CCSD(T)//ωB97X-D3(BJ) gives the gas-phase reaction e + MoO2Cl2(OH2) → H2O⁺ + MoO2Cl2 + 2e (remark: not checked against measurements; some of this molecule's thresholds have a large triples correction) a 0 K thermochemical threshold energy of 12.91 eV.

r2SCAN ΔSCF on r2SCAN+rVV10 geometries predicts that an O atom (bonded to C and Si, and to Zr of the surface; accepting an H bond from O; one of 3 alike) of intact adsorbed Si(nPr)(OMe)3 on OH-terminated m-ZrO2(-111) (4.5 bridging OH nm⁻²) (surface coverage 0.75 nm⁻²) (remark: its lab check passed, but had no case like this; a bond of the surface opens) has an O 1s binding energy (referenced to the vacuum level of the adsorbate-free surface, calibrated to one measured line) of 537.43 eV, a XPS chemical shift of O 1s from the substrate component of 2.77 eV, an initial-state contribution to the O 1s core-level shift relative to the substrate peak of 1.60 eV and a screening component of the substrate-referenced oxygen 1s binding-energy shift of 1.17 eV.

r2SCAN with semicore states gives an O atom (bonded to 3 In and 1 Zn at 1.96 to 2.22 Å) in a-In-Zn-O (cation ratio In:Zn = 5:1) (quenched sample no. 3, free of defects) (remark: such values missed their lab check; a learned potential made the glass) a ¹⁷O quadrupolar coupling constant C_Q of -2.18 MHz.

r2SCAN on HSE06 geometries predicts that the Si–Al complex (Si(Ge)–Al(Ge)) in alpha-quartz GeO2 (#152) (q = 0, S = 1/2, approximately C1 symmetry) (remark: HSE06, which gave the structure, may spread the hole too far) has a net unpaired spin on all aluminum atoms combined of -0.01 electrons, a net unpaired spin on all germanium atoms combined of -0.01 electrons, a net unpaired spin on all oxygen atoms combined of 1.03 electrons and a net unpaired spin on all silicon atoms combined of 0.00 electrons.

PBEsol on HSE06 geometries predicts that Mg on Hf's site next to W on Hf's site in HfZrO4 (Pc) (polar orthorhombic phase, Hf and Zr in alternate (001) planes, charge -1, spin 1/2, about C1 symmetry, nucleus: Zr with 7 O at 2.02 to 2.26 Å, 3.44 Å from the atom with the most spin) (remark: hardly checked against measurements for such a metal; the isotropic part lacks core polarization) has a ⁹¹Zr anisotropic hyperfine coupling constant b (A∥ = a + 2b) of 0.56 MHz.

r2SCAN on HSE06 geometries predicts that the Nb–N complex (Nb(Hf)–N(O)) in baddeleyite-type HfO2 (charge -1, spin 1/2, on the O site with 4 Hf at a mean 2.20 Å, about C1 symmetry, nucleus: Hf with 7 O at 2.05 to 2.25 Å, 3.44 Å from the atom with the most spin) (remark: hardly checked against measurements for such a metal; the isotropic part lacks core polarization) has an isotropic component of the ¹⁷⁷Hf hyperfine tensor of 14.4 MHz and an axial part (A∥ − A_iso)/2 of the ¹⁷⁷Hf hyperfine tensor of -0.32 MHz.

PBEsol ΔSCF on r2SCAN+rVV10 geometries gives an N atom (in a molecule with no bond to the surface; bonded to H, N and C; donating an H bond to O) of intact adsorbed benzotriazole on hydroxylated α-Al2O3(0001) termination with 15.3 μ-OH/nm² (surface coverage 0.73 nm⁻²) (remark: its lab check passed, but had no case like this) a N 1s binding energy (referenced to the vacuum level of the adsorbate-free surface, calibrated to one measured line) of 405.18 eV.

PBE0-D3(BJ)/SMD//B3LYP-D4 gives water-induced Ta–O bond scission in aqueous TaO(OH)2-OTaO(OH)2 (a molecular model of Ta2O5) (1 M etchant, no further explicit water, hydrolysis) (remark: this method missed its lab check; the change with temperature is unreliable; the metal has fewer neighbors than in many solids, so may react far more easily than its film; the metal may hold too few waters; ωB97M-V's barriers on metals are below measured ones; forms with a further bridge, which can be much lower, were left out) a log10 of the pseudo-first-order Eyring rate constant per bond in s⁻¹ at 80 °C in pure water of 6.2 and a log10 of the pseudo-first-order Eyring rate constant per bond in s⁻¹ at 160 °C in pure water of 7.1.

r2SCAN+rVV10 gives Mo/Pd(100), single adatom at a close-packed step (remark: the adatom is metastable, as it's lower once it enters or rearranges the surface; the slab's magnetism may be an artefact) an energy at the lower step edge relative to the terrace of -0.514 eV.

LAK on r2SCAN geometries predicts that an H atom (neighbours In at 1.73 Å (which has 4 O); nearest O at 2.47 and 2.52 Å) at an O vacancy with one H 2.9 Å away (charge -1; as H on metal; the missing O was bonded to 2 In, 1 Ga and 1 Zn; the metals nearest to the vacant site are Ga at 1.6 Å, In at 1.9 Å, Zn at 2.3 Å, In at 2.3 Å and Zn at 3.0 Å) in amorphous In-Ga-Zn-O (In:Ga:Zn = 2:1:1) (remark: such values missed their lab check, which had only other elements; a learned potential made the glass; it may ionize in a larger cell; metals trap two of the electrons, and in HSE06 such forms are almost never as stable as charge +1) has a ²H quadrupole coupling C_Q (eQV_zz/h) of 0.063 MHz and a η_Q of 0.09.

HSE06 gives arsenic vacancy (V_As) in the vicinity of the HfO2/GaAs(110) interface (5.0 Å into the GaAs from interface 1, the upper (110) face of GaAs against HfO2, site bonded to 4 Ga) (remark: one site in one model; the defect moves or rebonds away from this site; this method missed its lab check) an E_t − E_v (-1/-3), GaAs of 0.98 eV, a trap depth below the GaAs conduction band edge, -1/-3 transition of 0.27 eV, an ε(-1/-3) − E_VBM, a-HfO2 of 4.41 eV and a trap level (-1/-3) below E_C of a-HfO2 of 1.15 eV.

r2SCAN+rVV10 gives the reaction N-H* + N-Ta(NH2)4* → (N)2Ta(NH2)3* + NH3 (condensation; following N-H* + TaCl5 → N-TaCl4* + HCl and then N-TaCl4* + NH3 → N-TaCl3(NH2)* + HCl and then N-TaCl3(NH2)* + NH3 → N-TaCl2(NH2)2* + HCl and then N-TaCl2(NH2)2* + NH3 → N-TaCl(NH2)3* + HCl and then N-TaCl(NH2)3* + NH3 → N-Ta(NH2)4* + HCl; the grafted Ta is bonded to one NH of the surface) on β-Si3N4(0001) surface with 6.0 NH2/nm² and 6.0 NH/nm² (computational cell spanning 1.50 nm^2) a position of the slab's highest filled level on the vacuum scale prior to the reaction step of -4.37 eV and a lowest unoccupied orbital energy of the unreacted slab on the vacuum scale of -0.98 eV.